{"compound": "polar orthorhombic (Pca21) ZrO2 with Mg on 6.25% of the cation sites and W on 6.25% of the cation sites", "system": "zero external stress, random alloy modelled by one Zr28Mg2W2O64 SQS", "method": "r2SCAN+rVV10", "remark": "not checked against measurements", "K_VRH [GPa]": 191, "Hill shear modulus, GH [GPa]": 100}
{"compound": "Hf0.5Zr0.5O2 (polar orthorhombic, Pca2_1) co-doped with Al on 3.12% and Gd on 3.12% of cation sites, with charge-compensating vacancies on 1.56% of the O sublattice", "system": "zero external stress, random alloy modelled by one Hf15Zr15AlGdO63 SQS", "method": "DFT-PBEsol", "remark": "not checked against measurements", "K_VRH [GPa]": 200, "Hill shear modulus, GH [GPa]": 97}
{"compound": "polar orthorhombic (Pca21) HfO2 with Ca on 3.12% of the cation sites and Mo on 3.12% of the cation sites", "system": "zero external stress, random alloy modelled by one Hf30CaMoO64 SQS", "method": "DFT (LDA)", "remark": "not checked against measurements", "K_VRH [GPa]": 226, "Hill shear modulus, GH [GPa]": 115}
{"compound": "cation-anion co-doped m-HfO2 (P21/c), Y on 3.12% of cation sites, F on 1.56% of anion sites", "system": "zero external stress, random alloy modelled by one Hf31YO63F SQS", "method": "r2SCAN+rVV10", "remark": "not checked against measurements", "K_VRH [GPa]": 190, "Hill shear modulus, GH [GPa]": 102}
{"compound": "polar orthorhombic (Pca21) Hf0.5Zr0.5O2 with La on 12.5% of the cation sites, Ti on 6.25% of the cation sites and compensating vacancies on 3.12% of the O sites", "system": "stress-free, one quasi-random Hf13Zr13La4Ti2O62 cell", "method": "DFT-PBEsol", "remark": "not checked against measurements", "K_VRH [GPa]": 174, "Hill shear modulus, GH [GPa]": 74}
{"compound": "polar orthorhombic (Pca21) Hf0.5Zr0.5O2 with Mg on 6.25% of the cation sites and W on 6.25% of the cation sites", "system": "zero external stress, random alloy modelled by one Hf14Zr14Mg2W2O64 SQS", "method": "DFT-PBEsol", "remark": "not checked against measurements", "K_VRH [GPa]": 195, "Hill shear modulus, GH [GPa]": 100}